| Formula | Symmetry | Theory | Formation energy [eV per atom] |
|---|---|---|---|
| orthorhombic AgPd2GaSe4 | Pmmn | r2SCAN meta-GGA | -0.4 |